Computed values

## monoclinic Cu2MoBr6 (copper molybdenum bromide) (space group C2/m, #12)
r2SCAN+rVV10 results
magnetization M: 0.00 μB per atom

## ZnReB4C16N16 (space group P-3m1)
r2SCAN+rVV10 results
average volume per atom: 14.5 Å^3/atom